orthorhombic CsCoAmSe3 (Cmcm) / r²SCAN+rVV10 / average volume per atom: 29.8 Å³/atom
orthorhombic Mg2Ag3Sn2 (Immm) / r2SCAN / average volume per atom: 21.2 Å³/atom
rhombohedral Sn3W(PO4)6 (R3) / r2SCAN / average volume per atom: 13.8 Å³/atom
tetragonal TaNb14Fe (P4/mmm) / r2SCAN / average volume per atom: 17.6 Å³/atom
tetragonal Ag3Au12Sb (P4/mmm) / r2SCAN / average volume per atom: 17.9 Å³/atom
cubic Ca3Ag8 (Im-3m) / r2SCAN / average volume per atom: 22.2 Å³/atom
orthorhombic RuInSn2 (Cmcm) / r2SCAN / average volume per atom: 21.0 Å³/atom
MgRh2Zn2 (C2/m) / r2SCAN / average volume per atom: 14.3 Å³/atom
monoclinic K3LaU2Se6 (C2/m) / r²SCAN+rVV10 / average volume per atom: 30.9 Å³/atom
tetragonal HfNbIn2 (P4/mmm) / r2SCAN / average volume per atom: 20.3 Å³/atom
MgHgSe2 (P1) / r²SCAN+rVV10 / average volume per atom: 26.2 Å³/atom
hexagonal Ti4Pd5 (P6_3/mcm) / r2SCAN / average volume per atom: 15.5 Å³/atom
tetragonal ordered SnTe0.8S0.2 (I4/mmm) / r²SCAN+rVV10 / average volume per atom: 30.3 Å³/atom
CsRuF5 (C2/c) / r2SCAN / average volume per atom: 18.1 Å³/atom
tetragonal RhPd2Zn5 (I4/mmm) / r2SCAN / average volume per atom: 13.8 Å³/atom
monoclinic CsRbGeSe2S (C2/m) / r²SCAN+rVV10 / average volume per atom: 33.7 Å³/atom
tetragonal CrPt4Cu3 (I4/mmm) / r2SCAN / average volume per atom: 13.7 Å³/atom
rhombohedral Zr2FeCo3 (R-3m) / r2SCAN / average volume per atom: 14.3 Å³/atom
cubic Sc4NiAl (F-43m) / r2SCAN / average volume per atom: 20.2 Å³/atom
rhombohedral Mg3Rh4In (R-3m) / r2SCAN / average volume per atom: 15.2 Å³/atom
Zn4GaSn (F-43m) / r2SCAN / average volume per atom: 17.4 Å³/atom
orthorhombic Ba3Ga2Ge3 (Cmcm) / r2SCAN / average volume per atom: 28.7 Å³/atom
orthorhombic HfPt2Cu (Pmmn) / r2SCAN / average volume per atom: 15.5 Å³/atom
orthorhombic GaCr2V2S8 (Imm2) / r2SCAN / average volume per atom: 18.4 Å³/atom
tetragonal Mo2NiRu (P4/mmm) / r2SCAN / average volume per atom: 13.7 Å³/atom
tetragonal ordered Mg0.25Hg0.5Cd0.25Te (I-42m) / r²SCAN+rVV10 / average volume per atom: 34.3 Å³/atom
hexagonal Mg15Mn (P-6m2) / r2SCAN / average volume per atom: 22.0 Å³/atom
tetragonal Mg2Ir5AlP2 (P4/mbm) / r2SCAN / average volume per atom: 14.5 Å³/atom
hexagonal Fe6BP2 (P-62m) / r2SCAN / average volume per atom: 10.4 Å³/atom
Fr4HgBi2 (R-3m) / r²SCAN+rVV10 / average volume per atom: 57.7 Å³/atom
monoclinic barium pyroborate (P2_1/c) / r2SCAN / average volume per atom: 15.7 Å³/atom
rhombohedral K10PbHf3Mo12O48 (R-3) / r2SCAN / average volume per atom: 16.9 Å³/atom